Simulation summary

formula, symmetry, case, theory, remark, segregation energy at the site closest to the fault plane (negative = bound) [eV], "E_seg at the most stable site near the fault, negative for binding [eV]"
cubic Cu, #225, substitutional Ti on the Cu site at the maximum of the generalized stacking fault energy (GSFE) curve for 1/2[1-10] slip on the (110) plane, DFT (r2SCAN), not checked against measurements; the reference site may not be converged, -0.010, -0.109